Calculated properties

At the ωB97M-V/SMD//B3LYP-D4 level, water-induced Si–Cl bond scission in the Si(SiH3)3–Cl cluster model of post-halogen-etch Si in aqueous media (1 further explicit water, in pure water, direct path with no adduct) (remark: this method missed its lab check; rough, as its top isn't a saddle; a lower path may exist) shows a Gibbs free energy barrier at 25 °C (largest rise from the reactants or any preceding minimum) of 84.3 kJ mol⁻¹ and a base-10 logarithm of the per-bond Eyring rate (s⁻¹) in neat water at 25 °C of -2.0.
At the r²SCAN-D4/SMD//B3LYP-D4 level, the splitting in aqueous solution, by the F⁻ anion with the NH4⁺ cation, of the Si–N bond in the Si(NH2)F2-N(SiH3)2 cluster used to model silicon nitride (3 further explicit waters, etchant at 1 mol/L, its parts already together, associative path) (remark: this method missed its lab check; probably overstates the barrier, as another protonated group would leave first; counts from a minimum that may not be reached; ωB97M-V's Si-N barriers are far below those from measured etch rates) shows a free energy of activation ΔG_act (25 °C, max. rise from reactants or any prior minimum, even off-path) of 49.1 kJ mol⁻¹ and a per-bond log10 TST rate (rate in s⁻¹) for 1 M preassociated etchant at T = 25 °C of 4.2.
At the DLPNO-CCSD(T)/CBS//B3LYP-D4 plus ωB97M-V/SMD solvation level, Si(OH)F2–OSiH3 + H2O (aqueous Si–O cleavage, SiO2 cluster model) (1 further explicit water, in pure water, associative path) (remark: this method missed its lab check) shows a Gibbs free energy barrier at 25 °C (largest rise from the reactants or any preceding minimum) of 76.1 kJ mol⁻¹ and a base-10 logarithm of the per-bond Eyring rate (s⁻¹) in neat water at 25 °C of -0.5.
At the PBE0-D3(BJ)/SMD//B3LYP-D4 level, the aqueous cleavage of the Sc-N bond of Sc(OH)F(H2O)-NHSc(OH)2(H2O) (a cluster model of ScN) by HCl (3 further explicit waters, etchant at 1 mol/L, its parts already together, a path on which the metal first binds the new group) (remark: this method missed its lab check; the metal has fewer neighbors than in many solids, so may react far more easily than its film; the metal may hold too few waters; ωB97M-V's barriers on metals are below measured ones; forms with a further bridge, which can be much lower, were left out) shows a Gibbs free energy barrier at 25 °C (largest rise from the reactants or any preceding minimum) of 47.2 kJ mol⁻¹ and a per-bond log10 TST rate (rate in s⁻¹) for 1 M preassociated etchant at T = 25 °C of 4.5.
According to r²SCAN-D4/SMD//B3LYP-D4, HF2⁻-induced cleavage of the Si-C bond of SiF3-CF3 in water (cluster model of an as-deposited or plasma-treated low-k film) (3 further explicit waters, etchant at 1 mol/L, a second alternative to the lowest path found, associative path) (remark: this method missed its lab check; rough, as a constrained structure stands in for a saddle) has a Gibbs free energy barrier at 25 °C (largest rise from the reactants or any preceding minimum) of 103.8 kJ mol⁻¹.
According to ωB97M-V/C-PCM//B3LYP-D4, the SiH2(OH)-BH3⁻ Si-B bond cleaved by NH2O⁻ in water (cluster model of boron-doped silicon) (3 further explicit waters, etchant at 1 mol/L, direct path with no adduct) (remark: this method missed its lab check; continuum solvation is poor at so high a charge) has a Gibbs free energy barrier at 25 °C (largest rise from the reactants or any preceding minimum) of 131.2 kJ mol⁻¹ and a log10 k (Eyring, per bond, k in s⁻¹, 25 °C, 1 M etchant) of -10.2.
According to ωB97M-V/C-PCM//B3LYP-D4, the aqueous cleavage of the Ta-O bond of TaO(OH)2-OTaO(OH)2 (a cluster model of Ta2O5) by F⁻ (6 further explicit waters, etchant at 1 mol/L, a path on which the metal first binds the new group) (remark: this method missed its lab check; the metal has fewer neighbors than in many solids, so may react far more easily than its film; the metal may hold too few waters; ωB97M-V's barriers on metals are below measured ones; forms with a further bridge, which can be much lower, were left out) has a Gibbs free energy barrier at 25 °C (largest rise from the reactants or any preceding minimum) of 67.3 kJ mol⁻¹ and a log10 k (Eyring, per bond, k in s⁻¹, 25 °C, 1 M etchant) of 1.0.
At the ωB97M-V/SMD//B3LYP-D4 level, Si-Si bond cleavage in SiH(SiH3)2-SiH3 (a cluster model of silicon) by HF2⁻ in aqueous solution (1 further explicit water, etchant at 1 mol/L, an alternative to the lowest path found, associative path) (remark: this method missed its lab check; with so few waters the barrier may be far off) shows a Gibbs free energy barrier at 25 °C (largest rise from the reactants or any preceding minimum) of 118.6 kJ mol⁻¹.
According to PBE0-D3(BJ)/SMD//B3LYP-D4, HF-induced splitting of GeH(SiH3)2-OH (SiGe model cluster) at its Ge–O bond under aqueous conditions (3 further explicit waters, etchant at 1 mol/L, an alternative to the lowest path found, direct path with no adduct) (remark: this method missed its lab check) has a Gibbs free energy barrier at 25 °C (largest rise from the reactants or any preceding minimum) of 66.2 kJ mol⁻¹.
According to LC-ωPBE-D3(BJ)/SMD//B3LYP-D4, the wet-etch step in which aqueous OH⁻ breaks the Al-O bond of the Al2O3 cluster model AlCl2(H2O)-OAl(OH)2(H2O) (3 further explicit waters, etchant at 1 mol/L, hydrolysis) (remark: this method missed its lab check; the metal has fewer neighbors than in many solids, so may react far more easily than its film; the metal may hold too few waters; ωB97M-V's barriers on metals are below measured ones; forms with a further bridge, which can be much lower, were left out) has a Gibbs free energy barrier at 25 °C (largest rise from the reactants or any preceding minimum) of 24.0 kJ mol⁻¹ and a log10 k (Eyring, per bond, k in s⁻¹, 25 °C, 1 M etchant) of 8.6.
According to ωB97M-V/SMD//B3LYP-D4, H3PO4-induced splitting of Zr(OH)3-OZr(OH)3 (ZrO2 model cluster) at its Zr–O bond under aqueous conditions (2 further explicit waters, etchant at 1 mol/L, a path on which the metal first binds the new group) (remark: this method missed its lab check; another path, with a much lower barrier, may be taken instead; the metal has fewer neighbors than in many solids, so may react far more easily than its film; the metal may hold too few waters; ωB97M-V's barriers on metals are below measured ones; forms with a further bridge, which can be much lower, were left out) has a Gibbs free energy barrier at 25 °C (largest rise from the reactants or any preceding minimum) of 50.6 kJ mol⁻¹ and a log10 k (Eyring, per bond, k in s⁻¹, 25 °C, 1 M etchant) of 3.9.
According to PBE0-D3(BJ)/SMD//B3LYP-D4, aq. HO2⁻ oxidation of SiH2(SiH3)-SiH3 (Si-Si bond, Si cluster model) (6 further explicit waters, etchant at 1 mol/L, multistep oxidation) (remark: this method missed its lab check) has a Gibbs free energy barrier at 25 °C (largest rise from the reactants or any preceding minimum) of 53.6 kJ mol⁻¹ and a log10 k (Eyring, per bond, k in s⁻¹, 25 °C, 1 M etchant) of 3.4.